Computed values

r2SCAN+rVV10, from the Fermi surface run on BiPtTe in P3m1 finished: average plasma frequency = 5.88 eV
r2SCAN+rVV10 run on Hf2Al in I4/mcm finished: density = 10.59 g cm⁻³, ΔE vs. competing phases = 41 meV/atom, cohesive energy E_c = 6.01 eV per atom, D(E_F) = 0.87 per eV per atom [observed: density = 10.283 g/cm³ (X-ray)]